DFT results

At the DFT-r2SCAN level, AlAsO4 (space group I-4) shows a shear modulus of 19 GPa and a Young's modulus of 45 GPa.

According to DFT-r2SCAN, MnCu3 (space group Pm-3m) has a shear modulus of 54 GPa and a Young's modulus of 142 GPa.

According to DFT-r2SCAN, NbNi15Al4 (space group P4/mmm) has a shear modulus of 105 GPa and a Young's modulus of 269 GPa.

According to DFT-r2SCAN, LaAu3Si2 (space group Cmcm) has a shear modulus of 42 GPa and a Young's modulus of 112 GPa.